formula	case	theory	remark	ΔE$_{rxn}$ (species adsorbed separately) [eV]
elementary step acac* + NH$_{3}$* -> Hacac* + NH$_{2}$* on the Ru(10-15) surface	Hacac: acetylacetone (enol), acac: acetylacetonate	RPBE//rev-vdW-DF2	not checked against measurements	0.14
scission of surface-bound MoO(C$_{2}$H$_{4}$)F$_{3}$ into surface-bound MoOF$_{3}$ and C$_{2}$H$_{4}$ on Mo(110)	-	rev-vdW-DF2	this method puts whole depositions too far uphill	-0.49